r2SCAN+rVV10 gives Ge3SSe3Te2 (No. 156) a theoretical energy band gap of 0.0 eV.
LAK predicts that open-framework Si (Si24) (under +1.12% shear between [010] and [100]) has a theoretical energy band gap of 1.0 eV. In experiments on unstrained Si (Si24, orthorhombic, Cmcm), the band gap is 1.3 eV (direct, approximate value).
r²SCAN gives FeRhCu (No. 129) a theoretical energy band gap of 0.0 eV.
HSE06 predicts that SrCa2Cr3Ni3P6 (No. 22) (under an applied pressure of 6 GPa) has a theoretical energy band gap of 0.0 eV.
GW (G₀W₀@r2SCAN) predicts that HfSnPtS6 (P3m1) (on the lattice of HfSnPtSe6) has a theoretical energy band gap of 1.6 eV.
r²SCAN predicts that MoReS2Te2 (Cm) (+2.4% shear strain between [001] and [010]) has a theoretical energy band gap of 0.0 eV.
HSE06 gives PbZn3S3Te (R3m) a theoretical energy band gap of 0.8 eV.
r2SCANh gives Hf2ZrTiO8 (No. 111) ((001) biaxial strain, ε∥ = +1%, ε⊥ = 0) a theoretical energy band gap of 4.8 eV.